Calculated properties

Zn2VSe2S2 [P-4], 2 + 2 superlattice; optPBE-vdW; net spin moment: 0.14 μ_B/atom
TlInSb4 [#191], superlattice with a 1 + 1 repeat; PET-MAD-S 1.6 (machine-learned potential); V/N: 29.3 Å^3/atom